Calculations on water-induced Si–Si bond scission in the Si(OH)<sub>3</sub>-SiH<sub>3</sub> cluster model of silicon in aqueous solution (in neat water with 2 additional explicit waters, associative route) with LC-ωPBE-D3(BJ)/SMD//B3LYP-D4 (remark: this method missed its lab check; a structure keeps a stray imaginary mode) yield a relative Gibbs energy of IM3 at 25 °C (bond broken, new group bound to the center, separated reactants = 0) of 101.5 kJ/mol.

With CCSD(T)//PBE0-D3(BJ), we obtain for the gas-phase reaction SiCl4 + H2O → SiCl3(OH) + HCl (remark: not checked against measurements; the barrier from the reactants' complex may be much higher) an enthalpy of activation at 298 K (one step, relative to separated reactants) of 95.9 kJ/mol.